AuScO2 in R-3m, temperature: 300 by Boltzmann equation in r²SCAN -> average lattice thermal conductivity at 300 K from the Boltzmann transport equation with r2SCAN 17.55 W/mK, lowest principal lattice thermal conductivity at 300 K from the phonon Boltzmann equation with r2SCAN force constants 15.41 W/mK, r2SCAN Boltzmann-transport lattice thermal conductivity anisotropy (highest/lowest direction) at 300 K 1.42, r2SCAN BTE mode-averaged phonon linewidth normalized by frequency at 300 K 1.70 %, off-diagonal share of the lattice thermal conductivity at 300 K from r2SCAN Boltzmann transport 1.00 %
CaY4PtAu9 in I4mm by phonons alone in r²SCAN, at 300 K -> r2SCAN electron mean free path at 300 K 12.4 nm
Ca3AgSn3 in C2/m by DFT-r2SCAN -> enthalpy of formation -0.67 eV/atom
Hf4S7Cl in P3m1 by r²SCAN+rVV10 -> net transport spin polarization along the majority-spin direction 0.00 %, root-mean-square Fermi speed ⟨v_F²⟩^(1/2) 3.23 10⁵ m/s, lowest Drude plasma frequency in any crystal direction 0.59 eV, resistivity × mean free path (ρλ) 34.2 10⁻¹⁶ Ω m², best-axis ρλ product 23.4 10⁻¹⁶ Ω m², (ρλ)_max (worst axis) 438.8 10⁻¹⁶ Ω m²
HfMgN2 in I41/amd, no. 141 by DFT-HSE06 -> calculated direct band gap 1.79 eV, mass per unit volume 8.59 g/cc, energy relative to competing phases -148 meV atom⁻¹
antimony telluride iodide (SbTeI) in C2/m, no. 12, temperature: 300 by r²SCAN+rVV10 -> phonon thermal conductivity along the c axis at 300 K from r2SCAN Boltzmann transport calculations 0.70 W/mK
Ca2Mg2Cu6Zn9 in R-3m, (01-12) surface by DFT-r2SCAN -> work function 3.69 eV
MgAg2Te2 in P-3m1, no. 164 by HSE06 with spin-orbit coupling where it matters, averaged at 300 K, over all directions -> direction-averaged hole mass from HSE06 0.75 m_e
Fe2ZnS3 in Cmc21, no. 36 by DFT-r2SCAN -> bulk modulus 70 GPa
TiRaS3(10-10) in P63/mmc, no. 194 by r²SCAN+rVV10 -> work function 4.28 eV
Li5AgIn4Al2Te12 in I-4 by DFT-HSE06 -> calculated bandgap energy 2.27 eV
Al2TbC2 in P-3m1, no. 164 by DFT-r2SCAN -> enthalpy of formation -0.43 eV/atom
Be2GeO4 in I-42d, no. 122 by r²SCAN, Reuss's bound at 300 K -> bulk modulus (Reuss bound) at 300 K calculated with r²SCAN 179.0 GPa
Bi4PbPd2 in I4/mmm, no. 139 by optB86b-vdW -> mass per unit volume 11.67 g/cc, energy relative to competing phases 34 meV atom⁻¹, density of states at the Fermi level 0.43 per eV per atom
ZnCdP4(110) in C2221, no. 20 by DFT-r2SCAN -> surface formation energy 0.53 J/m2
VThO4Br in P-1, no. 2 by r²SCAN+rVV10 -> net magnetization 0.00 Bohr magnetons per atom
Zn4Si10O23F2(100) in P21212, no. 18 by DFT-r2SCAN -> surface formation energy 0.95 J/m2
ULi3F6 in P21/m, no. 11 by r²SCAN+U -> mass per unit volume 5.72 g/cc, energy relative to competing phases 42 meV atom⁻¹
AlIn2Cu3O6 in C2/m, no. 12 by DFT-HSE06 -> calculated direct band gap 2.18 eV, calculated band gap including spin-orbit coupling 2.11 eV
Pt7I8Br6 in Cmce, no. 64 by DFT-HSE06 -> calculated bandgap energy 0.56 eV
AlCdAuLi3As3(111) in C2221, no. 20 by DFT-r2SCAN -> surface formation energy 0.54 J/m2
Al4Zn3CaLi(113) in P4/mmm, no. 123 by DFT-PBEsol -> work function 3.54 eV
LaSiO2N in P4/mmm, no. 123, temperature: 300, grain: 20 by DFT-HSE06 -> κL,c (300 K, BTE, HSE06) 12.18 W/mK
PtSrSb in P-6m2, no. 187 by r²SCAN+rVV10 -> net magnetization 0.00 Bohr magnetons per atom